Simulation summary

With r²SCAN, we obtain for migration of the vanadium interstitial in ditungsten carbide (space group P$\bar{3}$1m, no. 162) a Bader charge of V in the lowest-energy configuration of 0.91 e, a V magnetic moment in the lowest-energy configuration of 0 μ_B, a ΔV$_{rel}$ (ground state) of 12.2 Å³, a shortest V–C interatomic distance in the most stable configuration of 2.17 Å and a shortest V–W interatomic distance in the most stable configuration of 2.30 Å.